Calculated properties

GW (G0W0 from HSE06) gives VSbO₅ (P4/nmm, #129) a computed energy band gap of 4.30 eV.